Simulation summary

Formula & Space group & System & Method & Remark & Result \\
\hline
Ba$_{4}$SrPbCa$_{2}$Se$_{6}$S$_{2}$ & P1, No. 1 & - & PET-MAD-S 1.6 (machine-learned potential) & - & Voigt–Reuss–Hill shear modulus 27.82 GPa; VRH Young's modulus 69.26 GPa; ω$_{max}$(Γ) of the simulation cell 203.5 cm^-1; E$_{mix}$ (ref. Ba$_{2}$SrCaSe$_{3}$S and Ba$_{2}$PbCaSe$_{3}$S, both P1) 1.543 meV per atom; Hill-averaged Poisson ratio 0.245; polycrystalline longitudinal elastic wave velocity v$_{l}$ 4.122 km/s \\
Mg$_{2}$LaNbN$_{4}$ & Pmn2$_{1}$, No. 31 & Pr$_\text{La}$, 1 in 4 & HSE06 & - & calculated highest occupied to lowest unoccupied eigenvalue gap 3.510 eV; total magnetic moment per cell 2 Bohr magnetons; maximum site-projected spin moment 1.894 Bohr magnetons \\
TiPt$_{2}$Ga & Pmmn, No. 59 & Ti$_\text{Pt}^{0}$, 32-atom cell, from the pure elements & r2SCAN+SOC & doubtful: it includes the strain energy of another functional's geometry & energy of formation 0.75 eV \\
ZrTi$_{4}$Pt & Cmmm, No. 65 & - & EAM (force field) & doubtful: it relaxed to a cell whose proportions differ from the given one's by over 8% & mean atomic volume 18.3 Å³ per atom \\
SrYAgSe$_{3}$ & P2$_{1}$/m, No. 11 & - & PBEsol & - & m$_{e}$* 0.41 m0 \\
LaPd$_{2}$SbP & P4/nmm, No. 129 & (100) face, 6.7 Å film & r²SCAN & - & surface energy 0.97 J/m2 \\
Al$_{4}$PAs$_{3}$ & P3m1, No. 156 & (11$\bar{2}$0) face, 9.9 Å film & r2SCAN+rVV10 & - & surface energy 0.93 J/m2 \\
CaMnF$_{6}$ & P312, No. 149 & Vac$_\text{F}^{0}$, 24-atom cell & BEEF-vdW & - & total magnetic moment per cell 10 Bohr magnetons; maximum site-projected spin moment 3.608 Bohr magnetons \\